[DD-RSH-CAM] Sr6ZrO8 (space group Fm-3m), S substituting for O (6-fold site), 3.12% S: calculated widest gap near the Fermi level = 6.342 eV, calculated gap between filled and empty levels = 6.342 eV
[DFT-r2SCAN] NaRhS2 (space group R-3m, rhombohedral): lattice constant a = 3.609 Å, lattice constant c = 18.77 Å
[SevenNet-l3i5 (machine-learned potential)] In5Sn(10-10) slab (space group R32, rhombohedral), slab thickness = 8.2 Å: surface energy = 0.3 J/m²
[DFT-r2SCAN] As2AuCs5(11-20) slab (space group R-3m, rhombohedral), slab thickness = 9.2 Å: electron affinity = 1.7 eV